| crystal | system | method | remark | result |
|---|---|---|---|---|
| indium zinc oxide (amorphous, 1 In per 2 Zn) | Zn atom (bonded to 4 O; 2.91 Å from the defect) at an O vacancy with one H 3.9 Å away (charge -1; as H on metal; the missing O was bonded to 1 In and 3 Zn; the metals nearest to the vacant site are In at 1.7 Å, Zn at 1.8 Å, In at 2.4 Å, In at 2.5 Å and Zn at 3.2 Å) | LAK on r²SCAN geometries | such values missed their lab check; a learned potential made the glass; it may ionize in a larger cell; metals trap two of the electrons, and in HSE06 such forms are almost never as stable as charge +1; includes a lasting rearrangement of the glass | QCC C_Q for Zn-67 18.9 MHz |
| amorphous multicomponent oxide with In, Ga and Zn cations in a mole ratio of 1:1:4 | Zn atom (bonded to 4 O; 2.33 Å from the defect) at an O vacancy with one H 3.6 Å away (charge -1; as H on metal; the missing O was bonded to 2 In and 2 Zn; the metals nearest to the vacant site are In at 1.8 Å, In at 2.1 Å, Zn at 2.3 Å, Zn at 2.4 Å and In at 3.5 Å) | HSE06 on r²SCAN geometries | such values missed their lab check; a learned potential made the glass; it may ionize in a larger cell; metals trap two of the electrons, and in HSE06 such forms are almost never as stable as charge +1 | QCC C_Q for Zn-67 49.8 MHz |
| gallium zinc oxide (amorphous, 1 Ga per 2 Zn) | Zn atom (bonded to 4 O; 3.85 Å from the defect) at an O vacancy holding one H (charge -1; as H on metal; the missing O was bonded to 1 Ga and 3 Zn; nearest metals Zn at 1.7 Å, Ga at 1.9 Å, Zn at 1.9 Å, Zn at 2.0 Å and Zn at 3.5 Å) | LAK on r²SCAN geometries | such values missed their lab check; a learned potential made the glass; it may ionize in a larger cell; metals trap two of the electrons, and in HSE06 such forms are almost never as stable as charge +1; the sign means little, as η is near 1 | QCC C_Q for Zn-67 39.8 MHz |
| amorphous In-Zn oxide (In:Zn = 1:3) | Zn atom (bonded to 3 O at 1.85 to 1.91 Å), defect-free, quenched sample 6 | r²SCAN with semicore states | such values missed their lab check; a learned potential made the glass | QCC C_Q for Zn-67 56.6 MHz |
| indium zinc oxide (amorphous, 2 In per 1 Zn) | Zn atom (neighbours O at 1.97, 1.98 and 2.01 Å; H at 1.78 Å; nearest metal Zn at 3.00 Å; 1.78 Å from the defect) at an O vacancy with one H 2.7 Å away (charge -1; as H on metal; the missing O was bonded to 3 In and 1 Zn; the metals nearest to the vacant site are In at 1.5 Å, In at 2.1 Å, Zn at 2.2 Å, In at 2.4 Å and In at 3.7 Å) | r2SCAN | such values missed their lab check; a learned potential made the glass; it may ionize in a larger cell; metals trap two of the electrons, and in HSE06 such forms are almost never as stable as charge +1 | QCC C_Q for Zn-67 23.2 MHz; electric-field-gradient (EFG) asymmetry η 0.42 |
| amorphous multicomponent oxide with In, Ga and Zn cations in a mole ratio of 1:4:1 | Zn atom (bonded to 5 O; 3.76 Å from the defect) at an O vacancy holding one H (charge +1; as H on metal; the missing O was bonded to 1 In and 2 Ga; nearest metals Ga at 1.8 Å, Ga at 1.9 Å, In at 2.4 Å, Ga at 3.2 Å and Ga at 3.5 Å) | HSE06 on r²SCAN geometries | such values missed their lab check; a learned potential made the glass | QCC C_Q for Zn-67 16.3 MHz |
| amorphous multicomponent oxide with In, Ga and Zn cations in a mole ratio of 2:3:1 | Zn atom (bonded to 5 O; 2.63 Å from the defect) at interstitial H (charge -1; as H on metal; nearest metals In at 1.8 Å, Ga at 1.9 Å, In at 2.5 Å, Zn at 2.6 Å and In at 3.2 Å) | r2SCAN | such values missed their lab check; a learned potential made the glass; usually not the lowest form at this charge | QCC C_Q for Zn-67 -5.2 MHz; electric-field-gradient (EFG) asymmetry η 0.82 |
| indium zinc oxide (amorphous, 1 In per 1 Zn) | Zn atom (neighbours O at 1.89, 2.00, 2.00 and 2.03 Å; nearest metal In at 3.01 Å; 2.49 Å from the defect) at interstitial H (charge +1; as a hydroxyl; nearest metals Zn at 2.5 Å, Zn at 2.5 Å, In at 2.7 Å, In at 3.0 Å and In at 3.0 Å) | r2SCAN | such values missed their lab check; a learned potential made the glass | QCC C_Q for Zn-67 -21.4 MHz; electric-field-gradient (EFG) asymmetry η 0.33 |